DFT results

| Formula | Symmetry | Functional | Remark | ΔE_mix vs. Immm CaMg₅Ga₂ and Immm CaMg₅Al₂ [meV per atom] |
|---|---|---|---|---|
| ordered CaMg₅Al₀.₅Ga₁.₅ | C2 | BEEF-vdW | doubtful: it includes the strain energy of another functional's geometry | 3.692 |